Computed values

| Formula | Space group | Theory | Reflectance at 450 nm [%] | Reflectance at 550 nm [%] | Reflectance at 633 nm [%] | Reflectance at 650 nm [%] |
|---|---|---|---|---|---|---|
| orthorhombic Sr3Rh4Sb4 | Immm, no. 71 | r2SCAN | 44 | 47 | 52 | 53 |
| monoclinic SrMgGa | C2/m, no. 12 | r2SCAN | 56 | 58 | 59 | 59 |